First-principles data

HISS gives AgCuHgSiS4 (I-4) (remark: doubtful) a harmonic mean of the directional hole effective masses of 0.530 m_0.